Formula, Space group, Theory, Inverse range of the screening [Å⁻¹]
chalcopyrite CuBSe2, I-42d, a fit to the RPA's screening (on r2SCAN's bands), 1.32
Zn4BeS5, I-4, a fit to the RPA's screening (on r2SCAN's bands), 1.29